Calculated properties

r2SCAN run on CuIn2AsSe2 in I-4m2 finished: V/N = 26 Å^3/atom
BEEF-vdW run on SrB2PbSe6 in R-3 finished: V/N = 30 Å^3/atom
SevenNet-0 (machine-learned potential) run on YGaB2O6 in R-3 finished: V/N = 10 Å^3/atom
PBEsol run on BaZnS2O8 in P-3 finished: V/N = 13 Å^3/atom